First-principles data

We ran r2SCAN on an O atom (bonded to 1 In, 1 Ga and 2 Zn; to 1 In, 1 Ga and 1 Zn without the defect; 3.92 Å from the defect) at an O vacancy (charge 0; the missing O was bonded to 3 In and 1 Ga; nearest metals In at 2.2 Å, Ga at 2.2 Å, In at 2.4 Å, In at 2.8 Å and In at 3.0 Å) in amorphous InGaZnO4 of low density (5.53 g/cm³) (remark: such values missed their lab check; a learned potential made the glass) and found that its oxygen-17 quadrupolar coupling C_Q is 4.91 MHz and its ηQ is 0.43.